Calculated properties

| compound | system | method | remark | result |
|---|---|---|---|---|
| H interstitial near the amorphous Al2O3/amorphous InGa3Zn2O8 interface | 0.6 Å into the amorphous InGa3Zn2O8 from interface 1, bonded to 1 O at charge +1, bonded to 1 Zn at charge -1 | TASK | one site in one model; one charge is only metastable; the glass itself may hold the carrier; its depth differs with its charge; the same calculation in HSE06 missed its lab check | E(+1/-1) − EV, with EV of amorphous InGa3Zn2O8 2.73 eV |
| an O vacancy near the interface of amorphous HfO2 on amorphous InGa3Zn2O8 | 2.0 Å into the amorphous HfO2 from interface 1, at a site bonded to 3 Hf + 1 Zn | HISS | one site in one model; one charge is only metastable; a charge may be bound only by the small cell; the same calculation in HSE06 missed its lab check | E(+1/0) − EV, with EV of amorphous InGa3Zn2O8 4.80 eV |